{"compound": "intermetallic Zn5Al7", "space_group": "No. 25", "method": "DFT-r2SCAN", "density [g/cm³]": 4.63, "energy above competing phases [meV/atom]": 36, "cohesive energy [eV/atom]": 2.67, "states at Fermi level [per eV per atom]": 0.33}
{"compound": "intermetallic YAu2", "space_group": "No. 139", "method": "DFT-r2SCAN", "density [g/cm³]": 12.81, "energy above competing phases [meV/atom]": -68, "cohesive energy [eV/atom]": 4.57, "states at Fermi level [per eV per atom]": 0.35}
{"compound": "intermetallic Fe2Rh2Al", "space_group": "No. 166", "method": "DFT-r2SCAN", "density [g/cm³]": 8.69, "energy above competing phases [meV/atom]": 131, "cohesive energy [eV/atom]": 5.22, "states at Fermi level [per eV per atom]": 0.50}
{"compound": "Pb2Cd2As3N", "space_group": "No. 5", "method": "r2SCAN+rVV10", "density [g/cm³]": 7.11, "energy above competing phases [meV/atom]": 291, "cohesive energy [eV/atom]": 2.70, "states at Fermi level [per eV per atom]": 0.03}
{"compound": "intermetallic Hf2Ag", "space_group": "No. 140", "method": "r2SCAN+rVV10", "density [g/cm³]": 12.66, "energy above competing phases [meV/atom]": 219, "cohesive energy [eV/atom]": 5.40, "states at Fermi level [per eV per atom]": 1.28}
{"compound": "magnesium zinc selenide MgZnSe2", "space_group": "No. 122", "method": "DFT-r2SCAN", "density [g/cm³]": 4.20, "energy above competing phases [meV/atom]": 14, "cohesive energy [eV/atom]": 3.21}
{"compound": "Tl2SnO3", "space_group": "Pnma", "method": "DFT-r2SCAN", "density [g/cm³]": 9.10, "energy above competing phases [meV/atom]": -27, "cohesive energy [eV/atom]": 3.95}
{"compound": "La2RhAl4Ge2", "space_group": "I4/mmm", "system": "no spin", "method": "DFT-r2SCAN", "density [g/cm³]": 5.60, "cohesive energy [eV/atom]": 4.76, "states at Fermi level [per eV per atom]": 0.40}